DFT results

## Ca6 Sb1 Si2 in Immm
DFT-r2SCAN results
interband imaginary permittivity ε″ at 0.5 eV: 11
interband imaginary permittivity ε″ at 0.75 eV: 5.6
interband imaginary permittivity ε″ at 1 eV: 9.0
interband imaginary permittivity ε″ at 1.25 eV: 11
interband imaginary permittivity ε″ at 1.5 eV: 15
interband imaginary permittivity ε″ at 2 eV: 11

## hexagonal Mg₂Ni
DFT-r2SCAN results
interband imaginary permittivity ε″ at 0.5 eV: 81
interband imaginary permittivity ε″ at 0.75 eV: 34
interband imaginary permittivity ε″ at 1 eV: 24
interband imaginary permittivity ε″ at 1.25 eV: 18
interband imaginary permittivity ε″ at 1.5 eV: 18
interband imaginary permittivity ε″ at 2 eV: 19

## Ba1 Cu1 Mg1 Sn2 in I-4m2
DFT-r2SCAN results
interband imaginary permittivity ε″ at 3 eV: 12
interband imaginary permittivity ε″ at 5 eV: 6.0

## Na2RaSn in Pmmn
DFT-r2SCAN results
interband imaginary permittivity ε″ at 3 eV: 7.8
interband imaginary permittivity ε″ at 5 eV: 2.7

## La2 Mg1 Pt3 Sn4 in P-4m2
DFT-r2SCAN results
interband imaginary permittivity ε″ at 3 eV: 11
interband imaginary permittivity ε″ at 5 eV: 8.0

## Cu4 Pd1 S4 in I-42m
DFT-r2SCAN results
interband imaginary permittivity ε″ at 0.5 eV: 86
interband imaginary permittivity ε″ at 0.75 eV: 46
interband imaginary permittivity ε″ at 1 eV: 25
interband imaginary permittivity ε″ at 1.25 eV: 11
interband imaginary permittivity ε″ at 1.5 eV: 5.2
interband imaginary permittivity ε″ at 2 eV: 3.2

## Hf1 Mg3 Pd4 in I4/mmm
DFT-r2SCAN results
interband imaginary permittivity ε″ at 0.5 eV: 64
interband imaginary permittivity ε″ at 0.75 eV: 26
interband imaginary permittivity ε″ at 1 eV: 21
interband imaginary permittivity ε″ at 1.25 eV: 16
interband imaginary permittivity ε″ at 1.5 eV: 11
interband imaginary permittivity ε″ at 2 eV: 9.6

## Sc2Ni6C in P4/mmm
DFT-r2SCAN results
interband imaginary permittivity ε″ at 0.5 eV: 21
interband imaginary permittivity ε″ at 0.75 eV: 23
interband imaginary permittivity ε″ at 1 eV: 32
interband imaginary permittivity ε″ at 1.25 eV: 37
interband imaginary permittivity ε″ at 1.5 eV: 37
interband imaginary permittivity ε″ at 2 eV: 23

## RuPdCuGe in F-43m
DFT-r2SCAN results
interband imaginary permittivity ε″ at 3 eV: 14
interband imaginary permittivity ε″ at 5 eV: 6.9

## Ti2TlC in P63/mmc
DFT-r2SCAN results
interband imaginary permittivity ε″ at 3 eV: 14
interband imaginary permittivity ε″ at 5 eV: 11

## As2 P1 Sn3 in I4/mmm
DFT-r2SCAN results
interband imaginary permittivity ε″ at 3 eV: 17
interband imaginary permittivity ε″ at 5 eV: 2.6

## B2 Rh5 Zn1 Zr2 in P4/mbm
DFT-r2SCAN results
interband imaginary permittivity ε″ at 3 eV: 18
interband imaginary permittivity ε″ at 5 eV: 12

## As8 Co1 Ru3 in P2/m
DFT-r2SCAN results
interband imaginary permittivity ε″ at 3 eV: 20
interband imaginary permittivity ε″ at 5 eV: 16

## Cu4 Ga4 Zr3 in Immm
DFT-r2SCAN results
interband imaginary permittivity ε″ at 0.5 eV: 41
interband imaginary permittivity ε″ at 0.75 eV: 45
interband imaginary permittivity ε″ at 1 eV: 39
interband imaginary permittivity ε″ at 1.25 eV: 31
interband imaginary permittivity ε″ at 1.5 eV: 22
interband imaginary permittivity ε″ at 2 eV: 20

## RuZn15 in P-6m2
DFT-r2SCAN results
interband imaginary permittivity ε″ at 3 eV: 23
interband imaginary permittivity ε″ at 5 eV: 4.2

## Zr2FeAg in P4/mmm
DFT-r2SCAN results
interband imaginary permittivity ε″ at 3 eV: 13
interband imaginary permittivity ε″ at 5 eV: 8.1

## Al4 La1 Nb2 in I4/mmm
DFT-r2SCAN results
interband imaginary permittivity ε″ at 0.5 eV: 55
interband imaginary permittivity ε″ at 0.75 eV: 41
interband imaginary permittivity ε″ at 1 eV: 34
interband imaginary permittivity ε″ at 1.25 eV: 24
interband imaginary permittivity ε″ at 1.5 eV: 23
interband imaginary permittivity ε″ at 2 eV: 17

## Ga2 Ni1 Tm1 in Cmcm
DFT-r2SCAN results
interband imaginary permittivity ε″ at 3 eV: 12
interband imaginary permittivity ε″ at 5 eV: 9.4

## Ag1 Al1 Ba1 Ga2 in I-4m2
DFT-r2SCAN results
interband imaginary permittivity ε″ at 0.5 eV: 42
interband imaginary permittivity ε″ at 0.75 eV: 33
interband imaginary permittivity ε″ at 1 eV: 18
interband imaginary permittivity ε″ at 1.25 eV: 14
interband imaginary permittivity ε″ at 1.5 eV: 15
interband imaginary permittivity ε″ at 2 eV: 22

## Ge1 Mg2 Rh4 Zr1 in P4/mmm
DFT-r2SCAN results
interband imaginary permittivity ε″ at 3 eV: 14
interband imaginary permittivity ε″ at 5 eV: 12

## Ca2 Pd1 Sr1 Y1 in P4/mmm
DFT-r2SCAN results
interband imaginary permittivity ε″ at 0.5 eV: 55
interband imaginary permittivity ε″ at 0.75 eV: 44
interband imaginary permittivity ε″ at 1 eV: 33
interband imaginary permittivity ε″ at 1.25 eV: 22
interband imaginary permittivity ε″ at 1.5 eV: 16
interband imaginary permittivity ε″ at 2 eV: 11

## Ca1 Ir1 La1 Sr2 in P4/mmm
DFT-r2SCAN results
interband imaginary permittivity ε″ at 3 eV: 7.9
interband imaginary permittivity ε″ at 5 eV: 3.0

## Mo4 Nb1 W3 in Pmmm
DFT-r2SCAN results
interband imaginary permittivity ε″ at 3 eV: 24
interband imaginary permittivity ε″ at 5 eV: 23

## Ge2 In1 Mg1 Sr1 in I-4m2
DFT-r2SCAN results
interband imaginary permittivity ε″ at 3 eV: 19
interband imaginary permittivity ε″ at 5 eV: 5.6

## tetrahedrite Cu₁₂Sb₄S₁₃
DFT-r2SCAN results
interband imaginary permittivity ε″ at 0.5 eV: 11
interband imaginary permittivity ε″ at 0.75 eV: 4.7
interband imaginary permittivity ε″ at 1 eV: 2.6
interband imaginary permittivity ε″ at 1.25 eV: 2.0
interband imaginary permittivity ε″ at 1.5 eV: 1.1
interband imaginary permittivity ε″ at 2 eV: 5.1

## Ga1 Zn2 Zr2 in C2/m
DFT-r2SCAN results
interband imaginary permittivity ε″ at 3 eV: 12
interband imaginary permittivity ε″ at 5 eV: 11

## Ca5YTe6 in C2/m
r2SCAN+rVV10 results
interband imaginary permittivity ε″ at 0.5 eV: 0.40
interband imaginary permittivity ε″ at 0.75 eV: 0.12
interband imaginary permittivity ε″ at 1 eV: 0.04
interband imaginary permittivity ε″ at 1.25 eV: 0.18
interband imaginary permittivity ε″ at 1.5 eV: 0.28
interband imaginary permittivity ε″ at 2 eV: 0.26

## ReRh2Pt2 in I4/mmm
DFT-r2SCAN results
interband imaginary permittivity ε″ at 0.5 eV: 161
interband imaginary permittivity ε″ at 0.75 eV: 106
interband imaginary permittivity ε″ at 1 eV: 73
interband imaginary permittivity ε″ at 1.25 eV: 50
interband imaginary permittivity ε″ at 1.5 eV: 41
interband imaginary permittivity ε″ at 2 eV: 35

## B2 Ir1 Pt3 in C2/m
DFT-r2SCAN results
interband imaginary permittivity ε″ at 0.5 eV: 93
interband imaginary permittivity ε″ at 0.75 eV: 47
interband imaginary permittivity ε″ at 1 eV: 33
interband imaginary permittivity ε″ at 1.25 eV: 23
interband imaginary permittivity ε″ at 1.5 eV: 18
interband imaginary permittivity ε″ at 2 eV: 15

## Ca1 Pt5 Sc4 in P4/mmm
DFT-r2SCAN results
interband imaginary permittivity ε″ at 3 eV: 3.3
interband imaginary permittivity ε″ at 5 eV: 15

## Ag1 Bi1 Mg1 in R3m
r2SCAN+rVV10 results
interband imaginary permittivity ε″ at 3 eV: 18
interband imaginary permittivity ε″ at 5 eV: 5.1

## Al1 B1 La2 Pt6 in I4mm
DFT-r2SCAN results
interband imaginary permittivity ε″ at 0.5 eV: 22
interband imaginary permittivity ε″ at 0.75 eV: 36
interband imaginary permittivity ε″ at 1 eV: 40
interband imaginary permittivity ε″ at 1.25 eV: 38
interband imaginary permittivity ε″ at 1.5 eV: 39
interband imaginary permittivity ε″ at 2 eV: 21